First-principles data

B2 LaZn, at the r2SCAN equilibrium geometry by r2SCAN + spin-orbit coupling (remark: the lattice has imaginary phonons at 295 K in one or more functionals) -> ρ₀λ product (constant mean free path approximation) 12.3 ×10⁻¹⁶ Ω m²
HfNi3 [No. 166], at the r2SCAN equilibrium geometry by DFT-PBEsol -> ρλ along the a axis at constant λ 52.5 ×10⁻¹⁶ Ω m², c-axis ρ₀λ figure of merit in the constant-mean-free-path approximation 23.8 ×10⁻¹⁶ Ω m², resistivity-mean free path product ρλ in the constant-λ approximation (from the orientationally averaged conductivity) 37.4 ×10⁻¹⁶ Ω m²